First-principles data

* aqueous conversion of [In(C3H5NO2S)(H2O)4]⁺ (distorted octahedral, singlet, ligand bound by 1 amine N and 1 thiol S) to [In(C3H5NO2S)(H2O)3]⁺ (octahedral, singlet, ligand bound by 1 amine N, 1 carboxyl O and 1 thiol S), balanced by liquid water; ligand, in any protonation state: L-cysteinate: PBE0-D3(BJ)/SMD//B3LYP-D4 with no outer waters (remark: not checked against measurements) standard Gibbs energy change at 25 °C -10.1 kJ/mol
* the aqueous conversion of [Cu(NH2OH)2(H2O)]⁺ (T-shaped, singlet, ligand bound by 2 amine N, protonated at O on N ×2) to [Cu(NH2OH)2(H2O)2]⁺ (seesaw, singlet, ligand bound by 2 amine N, protonated at O on N ×2), balanced by liquid water; ligand, in any protonation state: hydroxylamine: PBE0-D3(BJ)/SMD//B3LYP-D4 with no outer waters (remark: not checked against measurements) standard Gibbs energy change at 25 °C 21.1 kJ/mol
* aqueous conversion of [Ce(C4H4O6)(H2O)6]⁺ (dodecahedral, doublet, ligand bound by 2 carboxyl O, protonated at alcohol O ×2) to [Ce(C4H4O6)(H2O)5]⁺ (dodecahedral, doublet, ligand bound by 1 alcohol OH and 2 carboxyl O, protonated at alcohol O and coordinated alcohol O), balanced by liquid water; ligand, in any protonation state: L-tartrate: r2SCAN-D4/SMD//B3LYP-D4 with no outer waters (remark: not checked against measurements; Ce's f orbital was held fixed, which can move it by several kJ/mol) standard Gibbs energy change at 25 °C 6.3 kJ/mol
* aqueous conversion of [WO2(C3H3O4)(OH)(H2O)] (distorted octahedral, singlet, ligand bound by 2 carboxyl O, protonated at carboxyl O) to [WO(C3H3O4)(OH)3(H2O)] (octahedral, singlet, ligand bound by 1 carboxyl O, protonated at carboxyl O), balanced by liquid water; ligand, in any protonation state: malonate: ωB97M-V/SMD//B3LYP-D4 with no outer waters (remark: not checked against measurements) standard Gibbs energy change at 25 °C 14.2 kJ/mol
* the aqueous conversion of [Cu(C6H12NO4)(H2O)] (roughly tetrahedral, singlet, ligand bound by 1 alcohol OH, 1 amine N and 1 carboxyl O, protonated at alcohol O and coordinated alcohol O) to [Cu(C6H12NO4)] (seesaw, singlet, ligand bound by 2 alcohol OH, 1 amine N and 1 carboxyl O, protonated at coordinated alcohol O ×2), balanced by liquid water; ligand, in any protonation state: bicinate: LC-ωPBE-D3(BJ)/SMD//B3LYP-D4 with no outer waters (remark: not checked against measurements) standard Gibbs energy change at 25 °C 13.7 kJ/mol
* aqueous conversion of [Ru(C3H10N2)(H2O)4]³⁺ (octahedral, doublet, ligand bound by 2 amine N) to [Ru(C3H11N2)(OH)(H2O)4]³⁺ (octahedral, doublet, ligand bound by 1 amine N, protonated at amine N), balanced by liquid water; ligand, in any protonation state: 1,3-diaminopropane: PBE0-D3(BJ)/SMD//B3LYP-D4 with no outer waters (remark: not checked against measurements) standard Gibbs energy change at 25 °C 34.2 kJ/mol
* aqueous conversion of [Cu(C3H3O4)(H2O)4]⁺ (square pyramidal, doublet, ligand bound by 1 carboxyl O, protonated at carboxyl O) to [Cu(C3H3O4)(H2O)5]⁺ (octahedral, doublet, ligand bound by 1 carboxyl O, protonated at carboxyl O), balanced by liquid water; ligand, in any protonation state: malonate: ωB97M-V/SMD//B3LYP-D4 with 12 explicit outer waters and a learned potential's vibrations (remark: not checked against measurements; unsure by about 10 kJ/mol) standard Gibbs energy change at 25 °C 6.0 kJ/mol
* aqueous conversion of [YF(H2O)7]²⁺ (dodecahedral, singlet) to [YF(H2O)6]²⁺ (pentagonal bipyramidal, singlet), water in the balanced reaction taken as liquid: r2SCAN-D4/SMD//B3LYP-D4 with no outer waters (remark: not checked against measurements) standard Gibbs energy change at 25 °C 16.9 kJ/mol
* aqueous conversion of [Zr(C2H3O2)(OH)3(H2O)2] (distorted octahedral, singlet, ligand bound by 1 carboxyl O) to [Zr(C2H3O2)(OH)3(H2O)] (octahedral, singlet, ligand bound by 2 carboxyl O), balanced by liquid water; ligand, in any protonation state: acetate: LC-ωPBE-D3(BJ)/SMD//B3LYP-D4 with no outer waters (remark: not checked against measurements) standard Gibbs energy change at 25 °C 0.6 kJ/mol
* aqueous conversion of [Hf(NO3)(OH)(H2O)5]²⁺ (dodecahedral, singlet, ligand bound by 2 O) to [Hf(NO3)(OH)(H2O)6]²⁺ (tricapped trigonal prismatic, singlet, ligand bound by 2 O), balanced by liquid water; ligand, in any protonation state: nitrate: r2SCAN-D4/SMD//B3LYP-D4 with no outer waters (remark: not checked against measurements) standard Gibbs energy change at 25 °C 12.9 kJ/mol
* aqueous conversion of [Cu(C2H3O2)2]⁻ (linear, singlet, ligand bound by 2 carboxyl O) to [Cu(C2H3O2)2(H2O)2]⁻ (tetrahedral, singlet, ligand bound by 2 carboxyl O), balanced by liquid water; ligand, in any protonation state: acetate: ωB97M-V/SMD//B3LYP-D4 with 12 explicit outer waters and a learned potential's vibrations (remark: not checked against measurements; unsure by about 10 kJ/mol) standard Gibbs energy change at 25 °C 1.0 kJ/mol
* aqueous conversion of [WO3(C6H4O2)(H2O)]²⁻ (distorted octahedral, singlet, ligand bound by 2 phenolic O) to [WO3(C6H4O2)]²⁻ (trigonal bipyramidal, singlet, ligand bound by 2 phenolic O), balanced by liquid water; ligand, in any protonation state: catecholate: r2SCAN-D4/SMD//B3LYP-D4 with no outer waters (remark: not checked against measurements) standard Gibbs energy change at 25 °C -7.1 kJ/mol